Simulation summary

compound, space group, functional, result
KGaSi, #187, r²SCAN, minimum Ga–Si interatomic distance 2.39 angstrom; minimum K–Ga interatomic distance 3.63 angstrom
Co2Sc3B2N3, #139, r²SCAN, CIELAB lightness L* 68; CIE a* -2; CIELAB b* 2; chroma (C*_ab) 3
C10H20N2O8, #7, r2SCAN+rVV10, electron effective mass along [010] 3.6 m0; electron effective mass m_e* at 6° from c 17 m0
Ni2RhSe2, #2, r²SCAN, mean Bader basin volume V_Bader of Ni 11.6 Å³; mean Bader basin volume V_Bader of Rh 15.2 Å³; mean Bader basin volume V_Bader of Se 18.2 Å³
K2Zr(NH2)6, #167, r2SCAN shifted to the HSE06 gap, RI (long-wavelength limit) 1.76; high-frequency relative permittivity 3.09; real part of the complex refractive index at 589 nm 1.80; birefringence Δn at long wavelengths 0.030; birefringence Δn at 589 nm 0.039; V_d 29
Ba2IrZnN, #123, r2SCAN+rVV10, unscreened Drude plasma energy 4.44 eV; lowest of the three principal unscreened plasma energies 4.18 eV; first (lowest) plasmon energy 3.93 eV; optical transparency window width ΔE above the plasmon 0.00 eV; plasmonic figure of merit −ε′/ε″ at 633 nm 0.40; opaque-surface solar absorptance α_sol 44 %
SrCr(PO4)2, #2, r2SCAN+U, site-averaged Cr spin moment (incl. induced contributions) 2 μ_B
Pd4Pt4Cu, I4/mmm, r²SCAN, imaginary dielectric function ε_2 (interband only) at 3 eV 12; imaginary dielectric function ε_2 (interband only) at 5 eV 4.6
Ba3TeO6, #148, r2SCAN shifted to the HSE06 gap, real part of the refractive index at 589 nm with the electric field perpendicular to c 1.86; n_c(589 nm) 1.84
Rb2KNa3Br6, C2/m, r2SCAN+SOC, spin-splitting energy ΔE (VB) 0.00 meV; k-linear spin-splitting coefficient of the valence band 0.00 eV Å; spin splitting Δ_CB 0.00 meV; SOC-induced spin-splitting parameter α (conduction band) 0.00 eV Å
LiH4IO6·H2O, #2, r2SCAN+rVV10, C45 3.2 GPa; C46 -4.3 GPa; C56 4.2 GPa
Y3Cu2Ga7, R-3m, r²SCAN, average interband ε₂ between 800 and 2500 nm 28
SiP2O7, P21/c, r²SCAN, electron effective mass m_e* at 18° from c 0.44 m0; electron effective mass along [010] 0.53 m0; effective electron mass at 18° to the a* axis 0.57 m0
La4Sb2O, I4/mmm, r2SCAN+rVV10, mean Bader basin volume V_Bader of La 25.3 Å³; mean Bader basin volume V_Bader of Sb 43.5 Å³; mean Bader basin volume V_Bader of O 13.0 Å³
Ba2Mg3In4, #64, r²SCAN, density of states at the Fermi level 0.52 per eV per atom
MgMnF4, #65, r2SCAN+U, on-site magnetic moment m_Mn 4.27 μ_B